[LDA] HfSnGeSiO₈ (P-1, No. 2): effective mass of electrons = 0.37 m0
[PBE] In₂AlN₃ (P3m1, No. 156), neutral vacant Al site (Va_Al), relative to the pure elements, supercell of 24 atoms (remark: doubtful: it includes the strain energy of another functional's geometry): ΔEf = 7.70 eV
[LDA] (100) Ga₃PSb₂ surface (Imm2, No. 44), 4.2 Å thick film: ionization energy = 5.14 eV
[PET-MAD-S 1.6 (machine-learned potential)] Cd4Te3S (P-43m): highest zone-center phonon frequency of the computed cell = 228.1 cm-1, formation energy referenced to the F-43m phases of CdTe and CdS = 26.52 meV atom⁻¹